Simulation summary

RuCo (Pmma, No. 51) by RPA@PBEsol (remark: doubtful: it includes the strain energy of another functional's geometry) -> ΔH_f 0.1 eV/atom
WV2Re2Al (Pm, No. 6), 2/2 superlattice by r2SCAN -> ΔH_f -0.1 eV/atom
cubic calcium metasilicate perovskite by PBEsol -> ΔH_f -3.0 eV/atom; vs experiment: CaSiO3 (wollastonite, P-1): formation enthalpy = -1631.5 kJ/mol (298 K, assessed for consistency with phase equilibria)
BaSrPb2Br2 (R-3m, No. 166), 2/2 superlattice by SevenNet-l3i5 (machine-learned potential) -> ΔH_f -1.3 eV/atom
Ti6ZnSn (P4/mmm, No. 123), 2/2 superlattice by TM (remark: doubtful: it includes the strain energy of another functional's geometry) -> ΔH_f -0.2 eV/atom
LaYScGaC (Pmmm, No. 47), 1/1 superlattice by r2SCAN -> ΔH_f -0.5 eV/atom
MnCo2Ga4 (P4/mmm, No. 123) by PET-OMat-S (machine-learned potential) -> ΔH_f -0.2 eV/atom
Sc2B (Fd-3m, No. 227) by PET-MAD-S 1.6 (machine-learned potential) -> ΔH_f -0.1 eV/atom
Ti6InSn (Pmm2, No. 25), 1/1 superlattice by MS-B86bl (remark: doubtful: it includes the strain energy of another functional's geometry) -> ΔH_f -0.3 eV/atom
ZnHgAs2P2 (P2221, No. 17), 2/2 superlattice by HSE06 (remark: doubtful: it includes the strain energy of another functional's geometry) -> ΔH_f -0.1 eV/atom
Sr2CuBi (Fm-3m, No. 225) by LDA (remark: doubtful: it includes the strain energy of another functional's geometry) -> ΔH_f -0.5 eV/atom
Au2InSn (P-3m1, No. 164), 2/2 superlattice by r²SCAN+D3(BJ)-ATM -> ΔH_f -0.2 eV/atom
ZrTiPt2Si4 (Amm2, No. 38), 1/1 superlattice by HSE06 -> ΔH_f -0.8 eV/atom
TiWSi2O8 (Imm2, No. 44), 1/1 superlattice by r2SCAN -> ΔH_f -2.7 eV/atom
AlGaSSe2 (Imm2), 1 + 1 superlattice by r2SCAN -> ΔH_f -0.9 eV/atom
TaTiSi (P4/nbm, No. 125), 2/2 superlattice by r²SCAN+SOC -> ΔH_f -0.7 eV/atom